DFT results

a regular Si-O bond near the interface of SiO2 on the polar faces of 4H-SiC (model 3), 0.2 Å into the amorphous SiO2 from interface 1, the Si face, (0001), of 4H-SiC against SiO2, total charge 0, reaction: Si-O + NH3 → Si-NH2 + H-O
functional: DFT-r2SCAN
remark: one path at one site in one model; the bonds that change differ from those named; not checked against measurements
energy change from the isolated neutral site and gaseous NH$_{3}$ to the initial state: -0.49 eV
relative energy of the transition state (zero: separated neutral site and NH$_{3}$ gas molecule): 1.57 eV
ΔE$_{FS}$ vs. neutral site + NH$_{3}$(g): 0.49 eV

O vacancy near the interface of SiO$_{2}$ on a Si$_{0.75}$Ge$_{0.25}$(001) layer strained to the Si lattice, 2.0 Å into the amorphous SiO2 from interface 1, total charge 0, reaction: Si-Si + NH3 → Si-NH2 + H-Si
functional: HISS
remark: one path at one site in one model; an end point may not be fully relaxed; not checked against measurements
energy change from the isolated neutral site and gaseous NH$_{3}$ to the initial state: 0.10 eV